## monoclinic HfO8Ti2V (Cm)
r²SCAN results
ΔHf: -3.29 eV per atom

## monoclinic Al2AsP (Cm)
GGA-PBEsol results
ΔHf: -0.50 eV per atom